crystal & case & method & remark & enthalpy relative to the separated reactants at 298 K [kJ mol⁻¹] \\
\hline
reactant complex of the gas-phase protolysis WH2Cp2 + H2O2 → WH(OOH)Cp2 + H2 & multiplicity = 1 & ωB97M-V//ωB97X-D3(BJ) & not checked against measurements & -35.0 \\
product complex of the gas-phase ligand exchange Rh(hfac)(CO)2 + AlCl3 → RhCl(CO)2 + Al(hfac)Cl2 & singlet; hfac: hexafluoroacetylacetonate & r2SCAN-D4//ωB97X-D3(BJ) & not checked against measurements & -150.6 \\
reactant complex of the gas-phase ligand exchange Ru(C2H5)Cp(CO)2 + Al(CH3)3 → Ru(C2H5)(CH3)(CO)2 + Al(CH3)2Cp & multiplicity = 1 & r2SCAN-D4//ωB97X-D3(BJ) & not checked against measurements & -27.4 \\
the reactant complex of the gas-phase protolysis Al(NH2)2F + NH3 → Al(NH2)3 + HF & singlet & r2SCAN-D4//ωB97X-D3(BJ) & not checked against measurements & -103.4 \\